## dehydrated a-SiO2 (1.4 free OH nm⁻², strained and exposed Si), reaction HfCl4 → HfCl3* + Cl* (opening one of the surface's Si-O bonds), 1.45 nm² cell, gas at 10 Pa
transition-state theory on ωB97M-V//r2SCAN+rVV10 results
remark: r2SCAN+rVV10 missed its lab check on sticking probabilities; a higher saddle may lie on the way; one patch of a glass that a learned potential made; the slab has a lower form
log10 of the net rate per site in s⁻¹ at 150 °C, ignoring competing reactions: 4.2
log10 of the net rate per site in s⁻¹ at 250 °C, ignoring competing reactions: 4.1
log10 of the net rate per site in s⁻¹ at 350 °C, ignoring competing reactions: 4.1
log10 of the net rate per site in s⁻¹ at 450 °C, ignoring competing reactions: 4.0

## amorphous HfO2 surface with an OH density of 6.7 nm⁻², reaction Hf(NMe2)4 → HfC8H24N4(H)* (in which the surface's O-H bond parts, with what it took from the surface in brackets; Hf(NMe2)4 = tetrakis(dimethylamido)hafnium) at a full inhibitor layer of p-toluidine (bound by toluidine + OH* → C7H8N* + H2O; 4.2 per nm²), less one molecule per cell,, 1.19 nm² cell, gas at 10 Pa
transition-state theory on rev-vdW-DF2//r2SCAN+rVV10 results
remark: not checked against measurements; one patch of a glass that a learned potential made; the product can fall back, so it assumes a further step that takes 1 s; with estimated vibrations
log10 of the net rate per site in s⁻¹ at 150 °C, ignoring competing reactions: -14.5
log10 of the net rate per site in s⁻¹ at 250 °C, ignoring competing reactions: -15.7
log10 of the net rate per site in s⁻¹ at 350 °C, ignoring competing reactions: -16.5